r2SCAN predicts that orthorhombic Ge1 O1 Ti3 (Cmcm, No. 63) has an absorption of a small sphere in water (400 to 700 nm) of 16 μm²/μm³ and an absorption of a small sphere in water (700 to 1350 nm) of 5.0 μm²/μm³. r2SCAN predicts that monoclinic In14 Ru5 Y16 (P2/m, No. 10) has an energy of formation of -0.60 eV/atom. r2SCAN predicts that monoclinic Pd1 Pt1 Sb2 Sc2 (Pm, No. 6) has a mean electron mass of 1.00 m_e. r2SCAN predicts that hexagonal Al3 Hf3 Ir1 Pd2 (P-62m, No. 189) has an energy of formation of -0.82 eV/atom. r2SCAN predicts that Ag2Cr2SnS6 (C2/m) has an elastic constant (C11) of 108 GPa, an elastic constant (C12) of 29.5 GPa, an elastic constant (C13) of 29.8 GPa, an elastic constant (C22) of 104 GPa, an elastic constant (C23) of 27.5 GPa and an elastic constant (C33) of 154 GPa. r2SCAN gives tetragonal Cu2 N4 Sr5 (P4/ncc, No. 130) a mean Bader basin volume (Sr) of 21.0 Å³, a mean Bader basin volume (Cu) of 23.6 Å³ and a mean Bader basin volume (N) of 20.0 Å³. r2SCAN predicts that NaOsO4 (I41/a) has a cohesive energy with spin-orbit coupling of 4.72 eV/atom. r2SCAN gives tetragonal Ag2 In2 Li2 Sc1 Y1 (P-4m2, No. 115) a unscreened plasma energy of free electrons of 1.53 eV, a lowest plasmon of 12.26 eV, a sunlight absorbed by an opaque piece of 51 %, a daylight through a 10 nm film of 27 %, a width of hyperbolic range of 0.00 eV and a mean interband ε2 from 800 to 2500 nm of 20. r2SCAN predicts that AgCuCdSiSe4 (I-4) has a gap slope with pressure of 52.3 meV/GPa, a calculated gap slope with log volume of -3.18 eV, a calculated least direct gap slope with log volume of -3.18 eV and a hydrostatic bulk modulus of 60.8 GPa. r²SCAN+U gives tetragonal Cs2 F7 In1 V2 (I4/mmm, No. 139) an electron density of states mass of 2.5 m_e, an effective density of conduction states at 300 K of 9.7e+19 per cm³, a distance to the next conduction band of its spin of 0.00 eV, a hole density of states mass of 48 m_e, an effective density of valence states at 300 K of 8.2e+21 per cm³ and a distance to the next valence band of its spin of 0.00 eV. r²SCAN+U shifted to the HSE06 gap gives triclinic Cs1 F2 Fe9 Na1 O24 P6 (P-1, No. 2) a refractive index at long wavelengths of 1.71, an electronic permittivity of 2.93, a refractive index at 589 nm of 1.73, a birefringence at long wavelengths of 0.013, a birefringence at 589 nm of 0.014 and a Abbe number of 49. r2SCAN gives orthorhombic F4 H2 Mg1 (Fddd, No. 70) an energy of formation of -2.54 eV/atom.